DFT results

We ran r²SCAN on HSE06 geometries on the hydrogen-zinc pair (Hᵢ–Zn_Sn) in rutile tin dioxide (charge 0, spin 1/2, about C1 symmetry, nucleus: Sn with 6 O at 2.01 to 2.07 Å, 4.72 Å from the atom with the most spin) (remark: the isotropic part lacks core polarization) and found that its a_iso(¹¹⁹Sn) is 19.2 MHz and its axial component b of the tin-119 hyperfine tensor (A∥ = A_iso + 2b) is 0.38 MHz.